formula  method  remark  ΔE_seg (reference: same defect in bulk Al3Sc, negative = segregation favored) [eV]
diffusion of the interstitial N along the Σ3 (112)[1-10] symmetric tilt grain boundary in L12 Al3Sc  RPBE  not checked against measurements  -0.84